With DFT (r2SCAN), we obtain for TaCuS<sub>2</sub> (P6<sub>3</sub>/mmc, No. 194) a mass density of 8.34 g/cm^3, an energy above the lowest-energy combination of other phases of 162 meV per atom and a cohesive energy (E<sub>coh</sub>) of 5.24 eV per atom.
With r2SCAN+U, we obtain for Tl2CuCoCl6 (No. 87) an E<sub>form</sub> of -1.00 eV per atom.
Calculations on GaCoThH<sub>2</sub> (P-6m2, No. 187) with r2SCAN+rVV10 yield a cell volume per atom of 12.9 Å³ per atom.
Calculations on BeMgP<sub>2</sub>O<sub>7</sub> (P1, No. 1) with hybrid DFT (HSE06) yield a calculated VBM–CBM gap of 7.48 eV.
With DFT-PBE, we obtain for D03 Mg<sub>3</sub>Y a compression modulus of 41 GPa.
Calculations on TaCoBa<sub>2</sub>O<sub>6</sub> (I4/mmm, No. 139) with r2SCAN+U yield a calculated E<sub>g</sub>^dir of 1.52 eV.
Calculations on Sr<sub>3</sub>La<sub>2</sub>Al<sub>2</sub>O<sub>11</sub> (I4/mmm, No. 139) with DFT (r2SCAN) yield a cell volume per atom of 12.9 Å³ per atom.
Calculations on Cs2TlMnF6 (Fm-3m) with DFT-PBE yield a calculated VBM–CBM gap of 0.00 eV.